HfZrO4 (space group Pc, #7), hydrogen-hydrogen pair (H_i–H_i), polar orthorhombic phase, Hf and Zr in alternate (001) planes, charge -2, C1 symmetry, local vibrational mode: the 3rd highest of 6
functional: RPBE at r2SCAN's lattice
vibrational wavenumber in the harmonic approximation using a cell with 96 sites and a single k point: 1340 cm⁻¹

OH-terminated α-cristobalite SiO2(101) with 4.9 single Si-OH groups per nm², band of the O-H stretch of weakly hydrogen-bonded OH bonded to Si (the lower in wavenumber of 2 such; 4 modes per cell) at the reacting site before the step O-H* + MoOCl4 → O-MoOCl3* + HCl, in-plane cell area of 1.6 nm²
functional: r2SCAN+rVV10
remark: such values missed their lab check in r2SCAN+rVV10
intensity-weighted mean harmonic frequency: 3696 cm⁻¹
harmonic frequency with H replaced by D: 2692 cm⁻¹

NH2/NH-terminated β-Si3N4(0001) (6.0 NH2 nm⁻², 6.0 NH nm⁻²), band of the wag of NH2 bonded to Si (one mode per cell) at the reacting site before the step N-Hf(NH2)(NMe2)2* + NH3 → N-Hf(NH2)2(NMe2)* + HNMe2 (earlier: Hf(NMe2)4 binds at N-H and loses NMe2 as HNMe2, then NH3 replaces the grafted group's NMe2 with NH2, releasing HNMe2), in-plane cell area of 1.5 nm²
functional: rev-vdW-DF2
remark: such values missed their lab check in r2SCAN+rVV10; less sure, as it couples to atoms that were held
harmonic wavenumber: 710 cm⁻¹

Ge, antimony-oxygen pair (Sb_Ge–O_i), at the measured lattice, charge +1, C1 symmetry, local vibrational mode: the highest of 2, an asymmetric Ge-O-Ge stretch
functional: r2SCAN
harmonic wavenumber: 836 cm⁻¹
vibrational wavenumber in the harmonic approximation using a cell with 64 sites and a single k point: 833 cm⁻¹
harmonic vibrational frequency with ¹⁸O substituted for ¹⁶O at the defect O atom: 793 cm⁻¹

bare Ru(0001), band of the rock of NH2 bonded to two Ru (2 modes per cell) at the reacting site after the step N2H4 → NH2* + NH2* (N2H4 dissociates at its N-N bond), 1.0 nm² cell
functional: rev-vdW-DF2
remark: such values missed their lab check in r2SCAN+rVV10; the product may have lower forms
intensity-weighted mean harmonic frequency: 631 cm⁻¹

H–Si(100)(2×1) with one Si–H bond per dimer atom, band of the symmetric C-H stretch of CH3 bonded to N (2 modes per cell) at the reacting site after the step Si-H* + Mo(NtBu)2(NMe2)2 → Si-Mo(NtBu)2(NMe2)* + HNMe2, in-plane cell area of 1.2 nm²
functional: PBEsol
remark: the product may have lower forms
intensity-weighted mean harmonic frequency: 2887 cm⁻¹

HfO2 (space group Pca21), interstitial O, charge 0, at a 3-fold site of O, C1 symmetry, local vibrational mode: the only one, mainly a stretch of O-O
functional: r2SCAN
remark: its lab check passed, but had no case like this
harmonic wavenumber: 946 cm⁻¹
harmonic vibrational frequency with ¹⁸O substituted for ¹⁶O at the defect O atom: 918 cm⁻¹
harmonic wavenumber ν̃ with oxygen-18 substituted for one oxygen-16 atom at a distance of 1.45 Å from the defect's oxygen: 923 cm⁻¹

pristine Ir(111) slab, band of the antisymmetric deformation of CH3 bonded to N (the lower in wavenumber of 2 such; one mode per cell) at the reacting site before the step NMe2* + H* → HNMe2 (earlier: HNMe2 dissociates at a bond to H), in-plane cell area of 1.0 nm²
functional: rev-vdW-DF2
remark: such values missed their lab check in r2SCAN+rVV10
harmonic wavenumber: 1344 cm⁻¹